First-principles data

indium monobismuthide (P4/nmm)
functional: DFT (PBEsol)
density of electronic states g(E) within roughly 0.4 eV on either side of the Fermi level: 0.356 states/eV per atom

Ge2HfNi2 (I4/mmm)
functional: rev-vdW-DF2
density of electronic states g(E) within roughly 0.4 eV on either side of the Fermi level: 0.601 states/eV per atom

Ge2Sc5Te2 (Cmce), neutral point defect Vac_{Sc} (14-fold site), 36-atom cell
functional: r²SCAN+D3(BJ)
density of electronic states g(E) within roughly 0.4 eV on either side of the Fermi level: 0.720 states/eV per atom

FeO4SnZn (Imma), neutral point defect Ar_{i}, 28-atom cell
functional: DFT (PBEsol)
density of electronic states g(E) within roughly 0.4 eV on either side of the Fermi level: 0.184 states/eV per atom
spin polarization near E_F: -86.96 %
total magnetization of the cell: 16.17 Bohr magnetons
highest spin magnetic moment among all atomic sites: 3.446 Bohr magnetons